Computed values

[r2SCAN meta-GGA] Ba3Si4 (space group P4_2/mnm), lanthanum incorporated on the barium sublattice (site 2 of 3), substituted fraction x = 1/12: a-axis lattice constant = 8.549 Å, cell parameter along the c axis = 11.65 Å, ⟨dNN⟩ (dopant site, 8-fold coordination) = 3.260 Å, change in cell volume per atom = -2.858 %
[MACE-MPA-0 (machine-learned potential)] Ga3PdLa (space group I-4m2): mean atomic volume = 20 Å³ per atom